Simulation summary

Compound; Symmetry; Method; Work function [eV]
(332)-oriented Zr2Pt surface; I4/mcm; r2SCAN; 3.92